First-principles data

r2SCAN+rVV10 predicts that the etch step (*O)3Si(OH) + H2O(g) + H2O(g) → (*O)2Si(OH)2 + *OH + H2O(g) (H2O breaking the Si-O back bond, with a second H2O as the proton's relay) on OH-terminated α-cristobalite SiO₂(101) (4.9 single silanols/nm²) (1.63 nm² slab cell) has a length of the new Si-O bond in the product of 1.64 Å and a length of the new O-H bond in the product of 0.97 Å.